Computed values

EAM (force field) predicts that AuW3 in Fm-3m (remark: doubtful: the cell and its end members may not have kept one structure) has an enthalpy of mixing ΔH_mix with respect to pure Im-3m tungsten and Im-3m gold of 472.2 meV/atom.